Calculated properties

Task: estimate the GGA-PBE result for orthorhombic Li₆Rh₂ZnGe (Amm2).
Answer: crystal density 4.23 g cm⁻³, energy relative to competing phases -11 meV per atom, cohesive energy E_c 2.92 eV per atom and total density of states (TDOS) at E_F 0.28 per eV per atom

Task: estimate the r²SCAN result for half-Heusler YNiBi (F-43m).
Answer: crystal density 8.83 g cm⁻³, energy relative to competing phases -3 meV per atom and cohesive energy E_c 4.44 eV per atom

Task: estimate the r²SCAN+U result for monoclinic Ni₈O₉ (Cm).
Answer: crystal density 6.36 g cm⁻³ and total density of states (TDOS) at E_F 0.23 per eV per atom

Task: estimate the r²SCAN result for tetragonal TiWO₄ (I4₁md).
Answer: crystal density 7.50 g cm⁻³, energy relative to competing phases 93 meV per atom, cohesive energy E_c 6.62 eV per atom and total density of states (TDOS) at E_F 0.10 per eV per atom

Task: estimate the r²SCAN result for monoclinic Sr₆Bi₂O₉ (P2).
Answer: crystal density 5.78 g cm⁻³, energy relative to competing phases 93 meV per atom and cohesive energy E_c 4.84 eV per atom

Task: estimate the r²SCAN result for monoclinic LaBe₂H₇ (Cm).
Answer: crystal density 3.14 g cm⁻³, energy relative to competing phases -11 meV per atom and cohesive energy E_c 3.13 eV per atom

Task: estimate the optB86b-vdW result for rhombohedral Sn₂P₂Se₆ (R-3).
Answer: crystal density 4.72 g cm⁻³ and energy relative to competing phases 31 meV per atom
As measured, Sn2P2Se6 (phase not stated) has a density of 5.08 g/cm³ (monoclinic).

Q: What does r²SCAN+U give for monoclinic NaNi₂Mo₂O₁₀H₃ (C2/m)?
A: The crystal density is 4.15 g cm⁻³ and the energy relative to competing phases is -29 meV per atom.

Q: What does GGA-PBE give for L12 Fe₃Ge?
A: The crystal density is 8.29 g cm⁻³, the energy relative to competing phases is 5 meV per atom, the cohesive energy E_c is 4.71 eV per atom and the total density of states (TDOS) at E_F is 0.71 per eV per atom.

Q: What does GGA-PBE give for orthorhombic Cs₂Cd₃Te₄ (Ibam)?
A: The crystal density is 5.05 g cm⁻³ and the cohesive energy E_c is 2.22 eV per atom.
Experiment gives Cs2Cd3Te4 (phase not stated) a density of 5.54 g/cm³.

Q: What does r²SCAN give for Heusler Ru₂NbGa (Fm-3m)?
A: The crystal density is 10.38 g cm⁻³, the cohesive energy E_c is 6.05 eV per atom and the total density of states (TDOS) at E_F is 0.04 per eV per atom.

Q: What does GGA-PBE give for tetragonal Li₄TeCl₂ (I4₁/a)?
A: The crystal density is 2.58 g cm⁻³, the energy relative to competing phases is 65 meV per atom and the cohesive energy E_c is 3.13 eV per atom.